DFT results

HfZr2N3 (space group I4/mmm) by optB88-vdW -> formation energy per atom -1.98 eV/atom